crystal & symmetry & case & theory & remark & result \\
\hline
Al3PAs2 & P3m1 & at a pressure of 1.5 GPa & r²SCAN & - & lowest optical phonon at the zone centre (negative if imaginary) 71.94 cm⁻¹; mean lattice thermal conductivity at 300 K 63.28 W/(m K); lattice thermal conductivity across the c axis at 300 K 70.07 W/(m K); lattice thermal conductivity along the c axis at 300 K 49.70 W/(m K); mean lattice thermal conductivity at 300 K with a single isotope of each element 63.28 W/(m K) \\
PtZnAg2 & P-6m2 & in the PtAuAg2 lattice & GGA-PBEsol & doubtful & mean Fermi velocity 8.435 10⁵ m/s \\